Sr3Ag5 (R-3m)
functional: r²SCAN+rVV10
G-modulus: 14 GPa
Young's modulus: 38 GPa

L21 Ru2VGe
functional: GGA-PBEsol
highest magnetic moment on any atom: 0.85 Bohr magnetons
spontaneous magnetization: 0.00 T
absolute DOS spin polarization at EF: 0.00 %
E(lowest non-FM order) − E(FM): -6 meV per magnetic atom

Pd20In4B3 (P-3m1)
functional: r²SCAN
calculated band-gap energy: 0.00 eV

Cd15Zn16AlPTe31 (Cm, No. 8)
functional: HSEsol
calculated band-gap energy: 1.79 eV